Calculated properties

Compound, Functional, Remark, "Electronic energy change of the reaction, ΔE [eV]", Reaction free energy at 200 °C with each gas at 1 bar [eV], Reaction free energy at 300 °C with each gas at 1 bar [eV], Reaction free energy at 400 °C with each gas at 1 bar [eV]
reaction Ru(CH3)Cp(CO)2(g) + 6 HCOOH(g) → Ru(s) + 14 CO(g) + 10 H2(g), rev-vdW-DF2, "this method missed its lab check, putting depositions too far uphill", 16.17, 2.30, -0.04, -2.38
deposition of solid Mo from MoBr4 vapor with release of 2 Br2(g), rev-vdW-DF2, "this method missed its lab check, putting depositions too far uphill", 2.59, 2.11, 2.02, 1.93